Computed values

- rhombohedral BaO3Ti, Pt at the Ba position (Pt_Ba): HSE (remark: spin-orbit coupling matters here, and is left out; less sure for a partly filled d or f shell; the host's gap is unsure) (2+/+) double donor level above the valence band 1.42 eV, (2+/+) double donor level below the conduction band 2.74 eV, (+/0) donor level above the valence band 1.70 eV, (+/0) donor level below the conduction band 2.46 eV
- CaF2(111), reaction CaH* + F* → Ca vacancy + CaHF(g) at a top Ca atom (originally bonded to 7 F), surface unit cell of 1.52 nm²: rev-vdW-DF2//r2SCAN+rVV10 (remark: not checked against measurements) desorption energy of the etching product 5.70 eV
- Si(110) covered with hydrogen except at the reacting site, band of the Si-H stretch of SiH bonded to three Si (3 modes per cell) beside the reacting site before the step SiHCl3(g) → SiHCl2* + Cl* (at two bonded surface atoms (bare Si and bare Si)), 1.3 nm² supercell: GGA-PBEsol average length of the stretching bonds 1.509 Å
- monoclinic HfO2, Lu–Nb defect pair (Lu_Hf–Nb_Hf), lowest formation energy configuration for each q: HSE (remark: not checked against measurements) formation energy relative to the unstrained crystal at -1.5% hydrostatic volume strain, defect charge 0 21 meV, formation energy relative to the unstrained crystal at +1.5% hydrostatic volume strain, defect charge 0 -28 meV, ΔE_form (-2% biaxial strain, (001) plane, q = 0) 15 meV, ΔE_form (+2% biaxial strain, (001) plane, q = 0) -46 meV, ΔEf (q = 0) at -1% strain under uniaxial stress along [100] 4 meV, ΔEf (q = 0) at +1% strain under uniaxial stress along [100] -7 meV
- 1T-HfS2, Ag at the Hf position (Ag_Hf): r2SCAN+rVV10 with HSE06 band edges (remark: less sure for a partly filled d or f shell; a lower state may be missing) (-/2-) double acceptor level above the valence band 0.94 eV, (-/2-) double acceptor level below the conduction band 0.92 eV, (2-/3-) triple acceptor level above the valence band 1.39 eV, (2-/3-) triple acceptor level below the conduction band 0.47 eV
- solution-phase oxidation by ClO⁻ of the Si–Si linkage in SiHF2–SiH3 (a cluster mimicking silicon, with water as solvent), 3 extra explicit H2O, [etchant] = 1 M, multistep oxidation pathway: ωB97M-V/C-PCM//B3LYP-D4 (remark: this method missed its lab check) relative Gibbs energy of the pre-reactive complex (25 °C, separated reactants as zero) 20.3 kJ/mol, free energy of intermediate 1 (adduct) at 25 °C with respect to the separated reactants 10.9 kJ/mol, second-intermediate free energy referenced to the free reactants (adduct, 25 °C) -21.0 kJ/mol, Gibbs energy of the third transition state relative to the separated reactants (Si-O forms, Si-Si breaks and O-Cl breaks, 25 °C) 3.3 kJ/mol, free energy of the product complex with respect to the isolated reactants at 25 °C -524.0 kJ/mol
- amorphous In3GaZn2O8 with an amorphous Al2O3 overlayer, O atom (bonded to 2 Al at 1.70 to 1.72 Å with an angle of 145°; 2.6 Å from the defect's centre; 1.8 Å into the amorphous Al2O3 from the interface) at an O vacancy (charge 0; 0.6 Å into the amorphous In3GaZn2O8 from the interface) in a stack: r2SCAN ΔSCF on HSE06 geometries (remark: atoms' shifts narrowly missed their lab check; one small model of the interface) O 1s binding energy shift relative to the average inside the defect-free amorphous Al2O3 -1.11 eV
- 4H-CSi, Cl–Ga defect pair (Cl_C–Ga_Si), 4H polytype, charge +1, spin 1/2, on the hexagonal site of C and the hexagonal site of Si, about Cs symmetry, nucleus: C with 4 Si at 1.83 to 1.91 Å, 1.83 Å from the atom with the most spin: HSE A_iso(¹³C) 27.4 MHz, ¹³C anisotropic hyperfine parameter b (A∥ = a + 2b) 1.64 MHz, net unpaired spin inside the atomic Voronoi polyhedron 0.029 electrons, s-orbital spin population in the atom's PAW sphere 0.004 electrons, p-orbital spin population in the atom's PAW sphere 0.003 electrons